Simulation summary

* (10-10) surface of AlN with one NH2 group bonded to each outermost aluminum and one hydrogen atom to each outermost nitrogen, band of the scissor of NH2 bonded to Al (6 modes per cell) at the reacting site before the step N-H* + HfCl4 → N-HfCl3* + HCl, 0.9 nm² cell: r2SCAN+rVV10 lower end of the band's harmonic frequency range 1557 1/cm, upper end of the band's harmonic frequency range 1591 1/cm
* a-In–Ga–Zn–O with cation ratio In:Ga:Zn = 1:1:2, O atom (bonded to 1 In, 1 Ga and 1 Zn at 1.81 to 2.16 Å), defect-free, quenched sample 1: HSE06 on r2SCAN geometries (remark: such values missed their lab check; a learned potential made the glass) ¹⁷O C_Q 4.93 MHz
* tBuCOOH adsorbed on Mo(110), with half a layer of O in threefold hollows (2×1), coverage 0.89 per nm², intact: vdW-DF2 (remark: not checked against measurements) E_ads (negative for stable adsorption) -1.15 eV
* •C≡C3 dangling-bond defect centered on a top-layer Si site near the SiO2/4H-SiC{0001} interface (model 4), 0.9 Å into the 4H-SiC from interface 1, the Si face, (0001), of 4H-SiC against SiO2, total charge +1, reaction: C-H → bare C + H in a nearby bond: HISS (remark: one path at one site in one model; the bonds that change differ from those named; more than one step, with one saddle converged; the same calculation in HSE06 missed its lab check) energy of the transition state relative to the neutral passivated site alone and a hole at the valence edge of 4H-SiC 1.92 eV
* BCl3 adsorbed on Ru(0001) precovered with 1 ML H in fcc hollows, coverage 0.99 per nm², intact: r2SCAN+rVV10 net charge of the adsorbed species by Bader partitioning -0.01 e, work function change upon adsorption -0.08 eV
* amorphous HfO2 with 6.7 OH per nm², carrying the product of MoCl5 → MoCl4* + Cl*, reaction MoCl4* + H2 → MoHCl3* + HCl, 1.19 nm² cell, gas at 10 Pa: transition-state theory on HSE06-D3(BJ)//r2SCAN+rVV10 (remark: not checked against measurements; one patch of a glass that a learned potential made) activation energy of the reaction from the adsorbed state, from the local Arrhenius slope at 250 °C 1.14 eV, log10 k_fwd (k_fwd in s⁻¹, adsorbed reactant) at 250 °C -0.3, log10 of the backward rate constant (s⁻¹) at 250 °C 9.5, Arrhenius desorption energy E_des of the gaseous product, T = 250 °C 0.42 eV, log10 of the rate coefficient for desorption of the gaseous product in s⁻¹ at 250 °C 11.1, log10 of the fraction of impinging molecules that react at 250 °C -13.6
* clean (100)-oriented TiN surface, C atom (bonded to 2 H and 2 C; one of 4 alike) of intact adsorbed HexSH, coverage 0.86 per nm²: r2SCAN+rVV10 C-H bond distance 1.10 angstrom, r(C-C) 1.52 angstrom, height relative to the topmost heavy atom of the surface before adsorption 3.4 angstrom
* amorphous InGaZnO4, O atom (bonded to 1 In, 1 Ga and 2 Zn; 3.47 Å from the defect) at interstitial H (charge +1; as a hydroxyl; nearest metals Zn at 2.3 Å, In at 2.5 Å, Zn at 2.6 Å, Ga at 2.6 Å and Zn at 2.8 Å): r2SCAN (remark: such values missed their lab check; a learned potential made the glass) ¹⁷O C_Q 3.73 MHz, EFG tensor asymmetry 0.15